First-principles data

Formula; Symmetry; Functional; Mean nearest-neighbour (NN) separation for niobium [Å]; Mean nearest-neighbour (NN) separation for tantalum [Å]
ordered Ta1.5Nb1.5S2O2; Pm; DFT (PBE); 2.174; 2.127